DFT results

compound	symmetry	system	functional	remark	result
perovskite barium zirconium sulfide	-	S_i center	r2SCAN+rVV10 with HSE06 band edges	further charges may be stable	(+4/+2) level relative to the valence band maximum 0.46 eV; (+4/+2) level's depth below the conduction band minimum 1.35 eV; (+2/0) level relative to the valence band maximum 0.74 eV; (+2/0) level's depth below the conduction band minimum 1.07 eV
SrMg3SiN4	I4_1/a	Al_Mg center, site 16f at 0.02 0.41 0.56, in the growth that favours it most	r2SCAN with HSE06 band edges	-	formation energy (charge +1, Fermi level at VBM) -1.94 eV
ScMn2Ga5	I4/mmm	(103) surface, ending in half a plane of Ga over half a plane of Sc, half a plane of Ga and Mn	DFT-r2SCAN	-	perpendicular relaxation of the outermost gallium atoms away from the slab's central plane 0.04 Å
Rb2CrF5	Pnma	(1 0 0) surface plane, top layer Rb (out of RbCr), then 2 F, F, Cr (out of RbCr), Rb2F4 and RbCr	r2SCAN+U	-	filled surface-state position with respect to the VB maximum 0.65 eV; tensile surface stress τ averaged over in-plane directions 0.1 N/m
Ag2HgSiS4	I-42m	v_S center, in the growth that favours it most	r2SCAN with HSE06 band edges	-	formation energy (charge +2, Fermi level at VBM) 0.33 eV; formation energy (charge +1, Fermi level at VBM) 1.46 eV; formation energy (charge 0, Fermi level at VBM) 1.50 eV
Ag2BeSiSe4	I-4	Si_Se center	r2SCAN with HSE06 band edges	further charges may be stable	(0/-1) level relative to the valence band maximum 1.31 eV; (0/-1) level's depth below the conduction band minimum 1.13 eV; (-1/-2) level relative to the valence band maximum 2.41 eV; (-1/-2) level's depth below the conduction band minimum 0.03 eV
AgCd2GaTe4	I-42m	(001) surface, ending in half a plane of Cd over 2 Te, from the bulk band edges	DFT-HSE06	-	ionization energy 5.3 eV
ZrCu2Zn	Fm-3m	(1 1 1) surface plane, top layer Zr, then Cu	DFT-r2SCAN	-	E_vac − EF 2.8 eV
BiTa7O19	P-6c2	Sn on Bi's site, in the growth that favours it most	r2SCAN with HSE06 band edges	-	formation energy (charge +1, Fermi level at VBM) -1.53 eV; formation energy (charge 0, Fermi level at VBM) 1.38 eV; formation energy (charge -1, Fermi level at VBM) 3.38 eV
zincblende zinc(II) selenide	-	As interstitial migration, charge state -1	DFT-r2SCAN	In r2SCAN, at the highest saddle, a mostly filled level lies 0.18 eV above the host's conduction edge, so with that method's gap the defect may not hold this charge there; this method missed its lab check	activation energy for 3D migration 0.76 eV
wurtzite aluminum nitride	P6_3mc	nearest-neighbor Mg_Al–C_N pair	DFT-HSE06	-	magnetic moment (q = -1) 1 μ_B; magnetic moment (q = -2) 0 μ_B
CrB-type tantalum monoboride	-	neutral v_Ta center, Ta-rich	DFT-r2SCAN	-	defect formation energy without geometry optimisation 4.88 eV; change in net magnetic moment 0.0 μ_B
VPd2	Immm	(1 1 0) surface plane, top layer VPd2, then VPd2	DFT-r2SCAN	-	perpendicular relaxation of the outermost palladium atoms away from the slab's central plane -0.01 Å; perpendicular relaxation of the outermost vanadium atoms away from the slab's central plane -0.06 Å
monoclinic hafnium dioxide	-	nearest-neighbor v_O–Mg_Hf pair	DFT-HSE06	the host may rearrange around Mg_Hf–v_O(+2); shallow levels aren't counted	q_max (most positive stable charge) 2 e
M-type holmium tantalate	-	Ta_Ho center, in the growth that favours it most	r2SCAN with HSE06 band edges	further charges may be stable	formation energy (EF = Eg/2) -1.15 eV
α-TeO2	P41212	(101) surface, ending in Te over O	DFT-r2SCAN	-	filled surface-state position with respect to the VB maximum 0.17 eV; E_CBM − ESS (lowest unoccupied surface state) 0.17 eV; tensile surface stress τ averaged over in-plane directions 0.7 N/m